1. non-crystalline In-Zn oxide of metal composition In:Zn = 1:1, In atom (bonded to 5 O; 2.51 Å from the defect) at an O vacancy holding one H (charge +1; as H on metal; the missing O was bonded to 3 In and 1 Zn; nearest metals In at 2.0 Å, In at 2.3 Å, In at 2.5 Å, Zn at 2.6 Å and Zn at 2.6 Å): r²SCAN (remark: such values missed their lab check, which had only other elements; a learned potential made the glass) quadrupole coupling C_Q of ¹¹⁵In 198 MHz, field-gradient asymmetry η 0.74
2. non-crystalline In-Zn oxide of metal composition In:Zn = 1:3, In atom (bonded to 6 O; 3.59 Å from the defect) at interstitial H (charge -1; as H on metal; nearest metals Zn at 1.6 Å, Zn at 1.8 Å, In at 2.2 Å, Zn at 2.6 Å and Zn at 3.4 Å): HSE06 on r2SCAN geometries (remark: such values missed their lab check, which had only other elements; a learned potential made the glass; usually not the lowest form at this charge; includes a lasting rearrangement of the glass) quadrupole coupling C_Q of ¹¹⁵In 132 MHz
3. amorphous InGaZnO4 of low density (4.75 g/cm³), In atom (bonded to 5 O; to 6 O without the defect; 2.54 Å from the defect) at an O vacancy holding one H (charge +1; as H on metal; the missing O was bonded to 2 In, 1 Ga and 1 Zn; nearest metals Ga at 2.0 Å, In at 2.0 Å, In at 2.5 Å, Zn at 2.8 Å and Zn at 3.5 Å): LAK on r2SCAN geometries (remark: such values missed their lab check, which had only other elements; a learned potential made the glass) quadrupole coupling C_Q of ¹¹⁵In 282 MHz
4. amorphous In-Ga oxide (In:Ga = 3:1), In atom (bonded to 5 O; 2.80 Å from the defect) at an O vacancy (charge +2; the missing O was bonded to 2 In and 1 Ga; nearest metals In at 2.1 Å, Ga at 2.4 Å, In at 2.8 Å, In at 3.1 Å and In at 3.5 Å): r²SCAN (remark: such values missed their lab check, which had only other elements; a learned potential made the glass; includes a lasting rearrangement of the glass) quadrupole coupling C_Q of ¹¹⁵In -339 MHz, field-gradient asymmetry η 0.43
5. amorphous form of In2O3, In atom (bonded to 5 O at 2.02 to 2.49 Å), sample 2, generated by quenching, no defect introduced: r2SCAN with semicore states (remark: such values missed their lab check, which had only other elements; a learned potential made the glass) quadrupole coupling C_Q of ¹¹⁵In -273 MHz
6. amorphous In-Ga-Zn oxide (In:Ga:Zn = 4:1:1), In atom (bonded to 5 O and 1 H; to 6 O without the defect; 2.19 Å from the defect) at an O vacancy holding two H (charge +2; as one H on metal and a hydroxyl; the missing O was bonded to 3 In and 1 Ga; nearest metals In at 2.2 Å, In at 2.2 Å, In at 2.3 Å, Ga at 2.4 Å and In at 3.1 Å): r²SCAN (remark: such values missed their lab check, which had only other elements; a learned potential made the glass; the sign means little, as η is near 1) quadrupole coupling C_Q of ¹¹⁵In -136 MHz, field-gradient asymmetry η 0.95
7. amorphous multicomponent oxide with In, Ga and Zn cations in a mole ratio of 5:1:6, In atom (bonded to 5 O; 3.65 Å from the defect) at an O vacancy (charge 0; the missing O was bonded to 1 In, 1 Ga and 2 Zn; nearest metals Ga at 1.7 Å, In at 1.8 Å, Zn at 1.9 Å, Zn at 2.8 Å and Zn at 2.9 Å): LAK on r2SCAN geometries (remark: such values missed their lab check, which had only other elements; a learned potential made the glass) quadrupole coupling C_Q of ¹¹⁵In 217 MHz
8. non-crystalline In-Ga oxide of metal composition In:Ga = 2:1, In atom (neighbours O at 2.11, 2.20, 2.22, 2.22 and 2.32 Å; H at 1.94 Å; nearest metal Ga at 3.06 Å; 1.94 Å from the defect) at an O vacancy holding one H (charge +1; as H on metal; the missing O was bonded to 3 In and 1 Ga; nearest metals In at 2.1 Å, Ga at 2.1 Å, In at 2.4 Å, In at 2.6 Å and In at 3.3 Å): HSE06 on r2SCAN geometries (remark: such values missed their lab check, which had only other elements; a learned potential made the glass; the sign means little, as η is near 1) quadrupole coupling C_Q of ¹¹⁵In -120 MHz, field-gradient asymmetry η 0.93
9. amorphous In-Zn oxide (In:Zn = 5:1), In atom (bonded to 6 O at 2.10 to 2.50 Å), defect-free, quenched sample 1: LAK on r2SCAN geometries (remark: such values missed their lab check, which had only other elements; a learned potential made the glass) quadrupole coupling C_Q of ¹¹⁵In 139 MHz
10. amorphous multicomponent oxide with In, Ga and Zn cations in a mole ratio of 3:1:2, In atom (bonded to 5 O; 2.61 Å from the defect) at an O vacancy holding two H (charge +2; as one H on metal and a hydroxyl; the missing O was bonded to 1 In, 1 Ga and 2 Zn; nearest metals Zn at 1.7 Å, Ga at 2.0 Å, Zn at 2.1 Å, In at 3.0 Å and Ga at 3.4 Å): LAK on r2SCAN geometries (remark: such values missed their lab check, which had only other elements; a learned potential made the glass; includes a lasting rearrangement of the glass) quadrupole coupling C_Q of ¹¹⁵In -240 MHz
11. amorphous multicomponent oxide with In, Ga and Zn cations in a mole ratio of 1:2:1, In atom (bonded to 6 O at 2.03 to 2.58 Å), sample 3, generated by quenching, no defect introduced: r2SCAN with semicore states (remark: such values missed their lab check, which had only other elements; a learned potential made the glass; the sign means little, as η is near 1) quadrupole coupling C_Q of ¹¹⁵In 350 MHz
12. amorphous multicomponent oxide with In, Ga and Zn cations in a mole ratio of 2:3:1, In atom (bonded to 5 O at 2.08 to 2.20 Å), sample 1, generated by quenching, no defect introduced: r²SCAN (remark: such values missed their lab check, which had only other elements; a learned potential made the glass) quadrupole coupling C_Q of ¹¹⁵In 155 MHz, field-gradient asymmetry η 0.71
13. amorphous multicomponent oxide with In, Ga and Zn cations in a mole ratio of 10:1:1, In atom (bonded to 6 O; 3.89 Å from the defect) at an O vacancy (charge +2; the missing O was bonded to 2 In and 1 Zn; nearest metals In at 2.1 Å, Zn at 2.2 Å, In at 2.6 Å, In at 3.3 Å and In at 3.4 Å): LAK on r2SCAN geometries (remark: such values missed their lab check, which had only other elements; a learned potential made the glass) quadrupole coupling C_Q of ¹¹⁵In 225 MHz
14. amorphous multicomponent oxide with In, Ga and Zn cations in a mole ratio of 5:1:3, In atom (bonded to 6 O; 3.99 Å from the defect) at an O vacancy holding one H (charge +1; as H on metal; the missing O was bonded to 2 In, 1 Ga and 1 Zn; nearest metals In at 2.0 Å, In at 2.2 Å, Zn at 2.5 Å, Ga at 2.8 Å and Zn at 3.6 Å): LAK on r2SCAN geometries (remark: such values missed their lab check, which had only other elements; a learned potential made the glass; the structure isn't a minimum in HSE06) quadrupole coupling C_Q of ¹¹⁵In -175 MHz
15. amorphous multicomponent oxide with In, Ga and Zn cations in a mole ratio of 2:1:1, In atom (bonded to 5 O; 3.30 Å from the defect) at an O vacancy holding one H (charge +1; as H on metal; the missing O was bonded to 1 In and 2 Ga; nearest metals Ga at 1.8 Å, In at 2.0 Å, Ga at 2.7 Å, Zn at 3.2 Å and In at 3.3 Å): HSE06 on r2SCAN geometries (remark: such values missed their lab check, which had only other elements; a learned potential made the glass) quadrupole coupling C_Q of ¹¹⁵In 239 MHz
16. amorphous multicomponent oxide with In, Ga and Zn cations in a mole ratio of 3:1:1, In atom (bonded to 5 O and 1 H; to 6 O without the defect; 2.32 Å from the defect) at an O vacancy holding one H (charge -1; as H on metal; the missing O was bonded to 3 In and 1 Ga; nearest metals Ga at 1.7 Å, In at 2.4 Å, In at 2.6 Å, In at 2.9 Å and In at 3.4 Å): LAK on r2SCAN geometries (remark: such values missed their lab check, which had only other elements; a learned potential made the glass; it may ionize in a larger cell; metals trap two of the electrons, and in HSE06 such forms are almost never as stable as charge +1; includes a lasting rearrangement of the glass) quadrupole coupling C_Q of ¹¹⁵In -241 MHz